Simulation summary

formula  symmetry  system  method  theoretical electronic band gap [eV]
Ga2AlP2As  Cm  -0.8% uniaxial strain along [100]  HSE06 hybrid DFT  2.10